Within HSE06, a (111) slab of C28H28CuN14 [P-1, #2] (H-terminated, with N (out of C2HN2), C, H (out of CH), C, HN2, C (out of CH), CHN, H, H, H, C2HN (out of C2HN2), CH, CH3 and C2H2 beneath, from the bulk band edges) is found to have a valence band maximum below the vacuum level of 6.2 eV.

Within r²SCAN, a (10-10) slab of VSe [P63/mmc, #194] (Se-terminated, with 2 V beneath, from the bulk band edges) is found to have a valence band maximum below the vacuum level of 5.2 eV.

The (100) surface of Ba2In2O5 [Pmm2] (ending in Ba2O2 over In2O3, from the bulk band edges) was studied in HSE06, where its valence band maximum below the vacuum level equals 3.0 eV.

Within r²SCAN+rVV10, a (100) slab of Ga2Te5 [I4/m, #87] (Te-terminated, with Te and Ga2Te beneath, from the bulk band edges) is found to have a valence band maximum below the vacuum level of 5.8 eV.

A (001) slab of ordered Hf0.5Ti0.5O2 [P-1, #2] (O-terminated, with O and Hf beneath, from the bulk band edges) was studied in r²SCAN, where its valence band maximum below the vacuum level equals 8.0 eV.

A (111) slab of β-Lu2Si2O7 (O-terminated, with LuO beneath, from the bulk band edges) was studied in HSE06, where its valence band maximum below the vacuum level equals 7.6 eV.

A (10-1) slab of LuTa3O9 [P21/m, #11] (Lu-terminated, with 2 O beneath, from the bulk band edges) was studied in HSE06, where its valence band maximum below the vacuum level equals 7.2 eV.

A (10-11) slab of Ba4HfRu3O12 [R-3m, #166] (Hf-terminated, with Ba beneath, from the bulk band edges) was studied in r²SCAN, where its valence band maximum below the vacuum level equals 3.6 eV.

The (100) surface of Cs2DyCl5 [Pnma] (ending in 2 Cl over Cs, Cl, Dy and Cs, from the bulk band edges) was studied in r²SCAN+rVV10 (remark: 4f levels left out), where its valence band maximum below the vacuum level equals 7.3 eV.

Within r²SCAN, the (001) surface of Hg2GeSiP4 [I-4] (ending in half a plane of P over HgSi, from the bulk band edges) is found to have a valence band maximum below the vacuum level of 5.4 eV.

A (001) slab of LuBiO3 [Pnma, #62] (terminated by 2 O, with O beneath, from the bulk band edges) was studied in r²SCAN, where its valence band maximum below the vacuum level equals 5.0 eV.

Within r²SCAN, a (11-20) slab of ZrNb3O6 [R-3, #148] (O-terminated, with O, NbO and NbO beneath, from the bulk band edges) is found to have a valence band maximum below the vacuum level of 5.2 eV.

The (010) surface of beta-PtO2 [Pnnm] (ending in O over Pt, from the bulk band edges) was studied in r²SCAN, where its valence band maximum below the vacuum level equals 7.2 eV.

Within r²SCAN+rVV10, a (110) slab of rock-salt SrTe [Fm-3m, #225] (terminated by a half-occupied layer of SrTe, with SrTe beneath, from the bulk band edges) is found to have a valence band maximum below the vacuum level of 4.7 eV.

A (110) slab of AgCuIn2Te2Se2 [C2, #5] (Cu-terminated, with Se beneath, from the bulk band edges) was studied in HSE06, where its valence band maximum below the vacuum level equals 5.5 eV.

The (011) surface of BaCuScTe3 [Cmcm] (ending in Cu over 2 Te, from the bulk band edges) was studied in r²SCAN+rVV10, where its valence band maximum below the vacuum level equals 4.8 eV.